| compound | system | functional | remark | ¹⁷O quadrupolar coupling constant C_Q [MHz] |
|---|---|---|---|---|
| amorphous InGaZnO4 | O atom (bonded to 1 In and 3 Zn at 1.96 to 2.17 Å), defect-free, quenched sample 6 | LAK on r²SCAN geometries | such values missed their lab check; a learned potential made the glass | -1.17 |